Simulation summary

Sr2NiSn6 in Amm2 by DFT-r2SCAN -> ΔHf -0.40 eV per atom
Rb3AcO3 in Imma by r2SCAN+rVV10 -> ΔHf -2.03 eV per atom